According to PBEsol+D3(BJ), AgCu2I4 (P-42m, #111) (+2% biaxial strain in the (110) plane, other dimensions held) has a mean density of states in a window of roughly ±0.2 eV centred on EF of 0.884 states/eV per atom.
According to GGA-PBEsol, IrCu7 (P4/mmm, #123) (+3.6% shear strain between [100] and [001]) has a mean density of states in a window of roughly ±0.2 eV centred on EF of 0.468 states/eV per atom, an energy difference ΔE with respect to the unstrained lattice of 4.787 meV atom⁻¹ and a τ_shear of 3.612 GPa.
According to r²SCAN-L, Sc3RuGa2Zn3 (P-62m, #189) has a mean density of states in a window of roughly ±0.2 eV centred on EF of 0.921 states/eV per atom.
According to HSE06, Ir2Co3PtAl2 (Pmmm, #47) (+0.5% biaxial strain in the (001) plane) has a mean density of states in a window of roughly ±0.2 eV centred on EF of 0.253 states/eV per atom, a near-EF spin polarization of -26.80 % and a max. atomic spin moment ms of 2.147 Bohr magnetons.